Simulation summary

Ba$_{2}$GeNAs(010) surface [P2$_{1}$/m], film thickness 8.4 Å | PET-MAD-S 1.6 (machine-learned potential) | specific surface energy: 0.45 J/m²
monoclinic Cu2SiS3 [Cc], (010) surface, 16.6 Å film | HSE06 (remark: doubtful: it includes the strain energy of another functional's geometry) | specific surface energy: 0.45 J/m²
AlAu$_{3}$Pd$_{4}$ [I4/mmm], neutral Au$_{\mathrm{Al}}$, vs. pure elements, 32 atoms/cell | r2SCAN | defect formation enthalpy ΔH$_{f}$: 2.16 eV
zinc-blende indium phosphide [F$\bar{4}$3m], Ir$_{\mathrm{In}}$, 1 out of 16 | r2SCAN (remark: doubtful: the moment doesn't fit the electron count, so bands are partly filled on this k-mesh) | net spin magnetic moment per cell: 0.668 μB | largest on-site spin moment: 0.262 μB
NbTi2Si3C6 [P3m1], neutral Nb vacancy, 48-atom cell | r2SCAN | mean density of states in a window of roughly ±0.4 eV centred on E$_{F}$: 0.130 states/eV per atom
CrPdP [P-62m], (10-10) surface, 5.5 Å film | HISS | mean density of states in a window of roughly ±0.2 eV centred on E$_{F}$: 0.243 states/eV per atom | spin polarisation in the vicinity of the Fermi level: 36.35 % | largest on-site spin moment: 3.718 μB
ZnMg$_{2}$O$_{3}$ [P4$_{2}$/mmc], Al$_{\mathrm{Zn}}$, 1 out of 8 | r2SCAN+SOC | computed widest gap in the density of states around E$_{F}$: 2.417 eV | computed occupied-unoccupied gap: 0.000 eV
Nb$_{7}$TaAsP$_{7}$ [P2] | r2SCAN+SOC | mean density of states in a window of roughly ±0.4 eV centred on E$_{F}$: 0.224 states/eV per atom
Ag$_{2}$CaLi$_{2}$As$_{2}$(10$\bar{1}$1) surface [R$\bar{3}$m], film thickness 7.5 Å | HSE06 (remark: doubtful: it includes the strain energy of another functional's geometry) | specific surface energy: 0.75 J/m²
Cu$_{2}$Ag [Cm] | r2SCAN (remark: doubtful: a label or description may not fit the structure that was computed) | cell length a: 3.929 Å | unit-cell parameter b: 3.925 Å | c: 15.79 Å
TiY$_{8}$ [I4/mmm] | PET-MAD-S 1.6 (machine-learned potential) | G$_{H}$: 12.57 GPa | Young's modulus (Voigt–Reuss–Hill average): 34.03 GPa | C$_{11}$: 62.83 GPa | C$_{12}$: 18.27 GPa | C$_{13}$: 35.77 GPa | C$_{33}$: 43.75 GPa
Al$_{2}$Sc(11$\bar{2}$0) surface [P6/mmm], film thickness 8.9 Å | mBEEF | work function φ: 4.32 eV